Computed values

Ag2MgS4Si (space group I-42m) was studied in PBEsol, where its GH equals 18.05 GPa, its Hill Young's modulus EH equals 49.74 GPa, its elastic tensor component C11 equals 84.09 GPa, its elastic tensor component C12 equals 61.38 GPa and its elastic tensor component C13 equals 59.28 GPa. Hf5O3Zr (space group P31m) was studied in PET-OMat-S (machine-learned potential), where its GH equals 77.78 GPa, its Hill Young's modulus EH equals 199.7 GPa, its elastic tensor component C11 equals 255.0 GPa, its elastic tensor component C12 equals 96.08 GPa, its elastic tensor component C13 equals 105.4 GPa and its elastic tensor component C33 equals 262.7 GPa. Within PET-OMAD-S (machine-learned potential), CdK4P2 (space group R-3m) is found to have a GH of 7.82 GPa, a Hill Young's modulus EH of 20.24 GPa, an elastic tensor component C11 of 29.06 GPa, an elastic tensor component C12 of 9.84 GPa, an elastic tensor component C13 of 7.82 GPa and an elastic tensor component C33 of 39.38 GPa. Ta4V3 (space group P6/mmm) was studied in HSE06, where its GH equals 59.81 GPa, its Hill Young's modulus EH equals 164.1 GPa, its elastic tensor component C11 equals 271.6 GPa, its elastic tensor component C12 equals 187.1 GPa, its elastic tensor component C13 equals 164.9 GPa and its elastic tensor component C33 equals 342.4 GPa. Within SevenNet-0 (machine-learned potential), BaCuIn3 (space group Pm-3m) is found to have a GH of 10.02 GPa, a Hill Young's modulus EH of 27.72 GPa, an elastic tensor component C11 of 57.93 GPa, an elastic tensor component C12 of 30.22 GPa, an elastic tensor component C44 of 8.05 GPa and a polycrystalline Poisson's ratio ν (Hill average) of 0.383. Within SevenNet-0 (machine-learned potential), Co3NbRu3Ta (space group P4mm) is found to have a GH of 44.20 GPa, a Hill Young's modulus EH of 124.5 GPa, an elastic tensor component C11 of 262.7 GPa, an elastic tensor component C12 of 199.1 GPa, an elastic tensor component C13 of 209.1 GPa and an elastic tensor component C33 of 288.5 GPa. Within PET-OMat-S (machine-learned potential), AlHf4Ru (space group I422) is found to have a GH of 13.76 GPa, a Hill Young's modulus EH of 39.86 GPa, an elastic tensor component C11 of 155.2 GPa, an elastic tensor component C12 of 150.8 GPa, an elastic tensor component C13 of 102.4 GPa and an elastic tensor component C33 of 158.5 GPa. Within PET-OMAD-S (machine-learned potential), geikielite (magnesium titanate) (space group R-3) is found to have a GH of 87.72 GPa, a Hill Young's modulus EH of 224.2 GPa, an elastic tensor component C11 of 321.2 GPa, an elastic tensor component C12 of 140.0 GPa, an elastic tensor component C13 of 90.21 GPa and an elastic tensor component C33 of 253.4 GPa. Within PET-OMat-S (machine-learned potential), K2CaMgAs2 (space group P-4m2) is found to have a GH of 14.54 GPa, a Hill Young's modulus EH of 36.30 GPa, an elastic tensor component C11 of 51.06 GPa, an elastic tensor component C12 of 9.04 GPa, an elastic tensor component C13 of 14.46 GPa and an elastic tensor component C33 of 39.16 GPa. Within MACE-MPA-0+D3(BJ) (machine-learned potential), As2AuK5 (space group R-3m) is found to have a GH of 8.35 GPa, a Hill Young's modulus EH of 22.32 GPa, an elastic tensor component C11 of 40.37 GPa, an elastic tensor component C12 of 20.11 GPa, an elastic tensor component C13 of 7.69 GPa and an elastic tensor component C33 of 52.78 GPa. Within PET-MAD-S 1.6 (machine-learned potential), BeMg3S2Se2 (space group R3m) is found to have a GH of 18.65 GPa, a Hill Young's modulus EH of 50.36 GPa, an elastic tensor component C11 of 78.44 GPa, an elastic tensor component C12 of 46.27 GPa, an elastic tensor component C13 of 35.08 GPa and an elastic tensor component C33 of 117.9 GPa. Within HSE06, In2Mg6N (space group P4/mmm) is found to have a GH of 30.75 GPa, a Hill Young's modulus EH of 77.70 GPa, an elastic tensor component C11 of 85.20 GPa, an elastic tensor component C12 of 44.32 GPa, an elastic tensor component C13 of 39.12 GPa and an elastic tensor component C33 of 78.30 GPa. Within PET-MAD-S 1.6+D3(BJ) (machine-learned potential), Be2Zn3CdSeS3Te2 (space group P1) is found to have a GH of 32.80 GPa, a Hill Young's modulus EH of 84.22 GPa, a highest Gamma-point phonon wavenumber of the calculated cell of 537.3 1/cm, an energy of mixing ΔE_mix (reference states: Be2Zn3CdSe4Te2 and Be2Zn3CdS4Te2, both in space group P1) of 9.873 meV/atom, a polycrystalline Poisson's ratio ν (Hill average) of 0.284 and a longitudinal acoustic velocity (polycrystalline average) of 4.705 km s⁻¹. Within PBEsol, B7P2As3Sb2 (space group R3m) is found to have a GH of 117.0 GPa, a Hill Young's modulus EH of 271.7 GPa, an elastic tensor component C11 of 298.2 GPa, an elastic tensor component C12 of 54.88 GPa and an elastic tensor component C13 of 41.63 GPa. Within r2SCAN, Sc3In2YN6 (space group P2/m) is found to have a GH of 122.7 GPa, a Hill Young's modulus EH of 303.4 GPa, a polycrystalline Poisson's ratio ν (Hill average) of 0.237, a longitudinal acoustic velocity (polycrystalline average) of 7.719 km s⁻¹ and a vt (polycrystal) of 4.532 km s⁻¹. Within MACE-MPA-0 (machine-learned potential), AlCu4Zn2 (space group I4/mmm) is found to have a GH of 32.42 GPa, a Hill Young's modulus EH of 87.49 GPa, an elastic tensor component C11 of 154.6 GPa, an elastic tensor component C12 of 40.81 GPa, an elastic tensor component C13 of 90.89 GPa and an elastic tensor component C33 of 118.9 GPa. AlPt4Ta (space group F-43m) was studied in EAM (force field), where its GH equals 39.68 GPa, its Hill Young's modulus EH equals 110.9 GPa, its elastic tensor component C11 equals 225.1 GPa, its elastic tensor component C12 equals 157.7 GPa, its elastic tensor component C44 equals 44.24 GPa and its polycrystalline Poisson's ratio ν (Hill average) equals 0.397. Cd3S2Sb3Sc3Se (space group Cm) was studied in PET-OMat-S (machine-learned potential), where its GH equals 5.65 GPa, its Hill Young's modulus EH equals 16.11 GPa, its polycrystalline Poisson's ratio ν (Hill average) equals 0.426, its longitudinal acoustic velocity (polycrystalline average) equals 3.205 km s⁻¹, its vt (polycrystal) equals 1.147 km s⁻¹ and its Debye temperature from elastic constants equals 122.7 K. Within PBEsol, Se4SnZr (space group I-4) is found to have a GH of 6.21 GPa, a Hill Young's modulus EH of 16.09 GPa, an elastic tensor component C11 of 17.60 GPa, an elastic tensor component C12 of 6.68 GPa and an elastic tensor component C13 of 14.14 GPa. Within PBEsol, AgKNbO4Rb (space group I-4) is found to have a GH of 8.71 GPa, a Hill Young's modulus EH of 24.55 GPa, an elastic tensor component C11 of 57.27 GPa, an elastic tensor component C12 of 37.46 GPa, an elastic tensor component C13 of 40.82 GPa and an elastic tensor component C33 of 52.96 GPa. Within rVV10, Sn2PtSSe5 (space group P3m1) is found to have a GH of 19.87 GPa, a Hill Young's modulus EH of 51.37 GPa, an elastic tensor component C11 of 115.5 GPa, an elastic tensor component C12 of 37.44 GPa, an elastic tensor component C13 of 25.20 GPa and an elastic tensor component C33 of 34.93 GPa. Within PBEsol, zirconium silicate (space group P63mc) is found to have a GH of 20.12 GPa, a Hill Young's modulus EH of 56.80 GPa, an elastic tensor component C11 of 137.4 GPa, an elastic tensor component C12 of 96.71 GPa and an elastic tensor component C13 of 89.84 GPa. Experimentally, ZrSiO4 (zircon, I41/amd) has a shear modulus of 108.92 GPa (single crystal, 298 K, Hill average from single-crystal elastic constants, ultrasonic pulse) and a Young's modulus of 206 GPa. Within PET-OMat-S (machine-learned potential), HfMoTiZn (space group F-43m) is found to have a GH of 33.72 GPa, a Hill Young's modulus EH of 93.43 GPa, an elastic tensor component C11 of 170.2 GPa, an elastic tensor component C12 of 118.8 GPa, an elastic tensor component C44 of 40.47 GPa and a polycrystalline Poisson's ratio ν (Hill average) of 0.386. Within PET-MAD-S 1.6 (machine-learned potential), Nb2TaW3 (space group Cmm2) is found to have a GH of 67.67 GPa, a Hill Young's modulus EH of 178.3 GPa, a polycrystalline Poisson's ratio ν (Hill average) of 0.318, a longitudinal acoustic velocity (polycrystalline average) of 4.116 km s⁻¹, a vt (polycrystal) of 2.127 km s⁻¹ and a Debye temperature from elastic constants of 275.8 K.